At the r2SCAN level, Nb2O3 [#83] (along: 0 0 1) shows an ideal strength under tension parallel to c of 56.5 GPa and a tensile strain at maximum stress of 20 %.
At the r2SCAN level, ScRe2Os2B3C2 [P63/mmc] (along: 0 0 1) shows an ideal strength under tension parallel to c of 56.6 GPa and a tensile strain at maximum stress of 20 %.